First-principles data

MS-PBEl gives Ta5Cr (space group P4/mmm) a volume of 16.7 Å³ per atom.